First-principles data

Ga<sub>2</sub>AlP<sub>3</sub> (gallium aluminum phosphide) (I-4m2, tetragonal) was studied in r²SCAN, where its cell volume per atom equals 20.4 A^3/atom.

The (010) surface plane of Ti-Nb-Mo compound TiNb<sub>2</sub>Mo<sub>3</sub> (Cmm2, orthorhombic) (d<sub>slab</sub> = 9.0 Å) was studied in MS-B86bl, where its density of states within about 0.2 eV of the Fermi energy equals 1.164 states/eV per atom.

Ti substituting for Sb (6-fold site) in Sb4Te3 (R-3m) (1 in 16) was studied in PBEsol+DMFT, where its largest long-lived d-shell local moment in the paramagnetic state equals 1.895 μB and its maximum equal-time d-shell moment equals 2.297 μB.

Within HSE, the (010) surface plane of Ti-Nb-Ni compound TiNbNi (Ima2, orthorhombic) (d<sub>slab</sub> = 6.1 Å) is found to have a density of states within about 0.2 eV of the Fermi energy of 0.709 states/eV per atom.

The (100) surface of HfO2 (Pmn21) (6.8 Å film) was studied in MS1, where its electron affinity χ equals 1.82 eV. Experimentally, HfO2 (phase not stated) has an electron affinity of 2.7 eV.

Within rev-vdW-DF2, the Sc-Mo-Al compound Sc<sub>2</sub>MoAl<sub>3</sub> (R-3m, rhombohedral) is found to have a density of states within about 0.4 eV of the Fermi energy of 0.759 states/eV per atom.

Within mBEEF, the (11-20) surface plane of Ti-Co-Al compound TiCo<sub>2</sub>Al<sub>2</sub> (R3m, rhombohedral) (d<sub>slab</sub> = 8.2 Å) (remark: doubtful: the cells may differ in a second way, such as a distortion that only some of them made, so their differences needn't come from the stated change) is found to have a density of states within about 0.2 eV of the Fermi energy of 0.650 states/eV per atom, a spin polarisation near the Fermi level of -11.10 % and a largest local spin magnetic moment μ<sub>spin</sub> of 1.381 μB.

Within GGA-PBEsol, a sheet of SrMg2I6 is found to have a valence band maximum below the vacuum level of 6.48 eV.

Within GGA-PBEsol, ordered ScAs<sub>0.5</sub>Sb<sub>0.5</sub> (R-3m, rhombohedral) is found to have a density of states within about 0.2 eV of the Fermi energy of 0.196 states/eV per atom and an average Fermi velocity of 6.681 10⁵ m/s.

Within r2SCAN+rVV10, W substituting for Ir (site 1 of 2) in TaIr (Pmma) (16.7% W) is found to have a density of states within about 0.4 eV of the Fermi energy of 0.681 states/eV per atom.

In incorporated on the Al sublattice (site 2 of 2) in V-Fe-Al compound VFe<sub>4</sub>Al<sub>3</sub> (P4/mmm, tetragonal) (1-in-12 replacement) was studied in PBEsol+DMFT, where its largest long-lived d-shell local moment in the paramagnetic state equals 0.693 μB and its maximum equal-time d-shell moment equals 1.797 μB.

Within HISS, Sb incorporated on the Sn sublattice (next to 4 S and 2 Se) in HfSnS<sub>2</sub>Se<sub>2</sub> (C2/m, monoclinic) (1-in-4 replacement) is found to have a calculated largest spacing between adjacent energy levels near the Fermi level of 0.311 eV and a calculated energy of the lowest unoccupied state relative to the highest occupied state of 0.000 eV.

W substituting for Si in C54 TiSi2 (Fddd) (1 in 24) was studied in HISS+SOC, where its density of states within about 0.4 eV of the Fermi energy equals 0.308 states/eV per atom.

Within r2SCAN+D3(BJ), InGaSTe (R3m, rhombohedral) is found to have a hole eff. mass (directional harmonic avg.) of 0.315 m0.

A neutral vacancy on the P sublattice (site 4 of 4) in In<sub>2</sub>GaBP<sub>4</sub> (Pm, monoclinic) (32-atom host supercell) was studied in HSE (remark: doubtful: a hybrid seldom loses a moment, so this one has probably kept a false state from its start), where its calculated largest spacing between adjacent energy levels near the Fermi level equals 0.479 eV, its calculated energy of the lowest unoccupied state relative to the highest occupied state equals 0.000 eV, its net magnetic moment of the simulation cell (spin only) equals 0.003 μB and its largest local spin magnetic moment μ<sub>spin</sub> equals 0.002 μB.

Within HSE, neutral O at an interstitial site in Pd-Sn compound Pd<sub>5</sub>Sn<sub>7</sub> (I4mm, tetragonal) (36-atom host supercell) is found to have a density of states within about 0.4 eV of the Fermi energy of 0.280 states/eV per atom.